First-principles data

V2HfSi (space group Fm-3m, #225), +3% strain along [001], no Poisson relaxation by GGA-PBEsol (remark: doubtful) -> DOS within ~0.2 eV of EF 1.026 states/eV per atom, mean Fermi speed 1.875 10⁵ m/s, energy relative to the unstrained structure 7.148 meV per atom, longitudinal stress in uniaxial tension (+) or compression (−) 5.209 GPa
WMo3C4 (space group Pmm2), +2.4% biaxial strain in the (001) plane, other dimensions held by r²SCAN -> DOS within ~0.2 eV of EF 0.189 states/eV per atom, energy relative to the unstrained structure 33.39 meV per atom, ⟨σ∥⟩ (tension positive) 20.28 GPa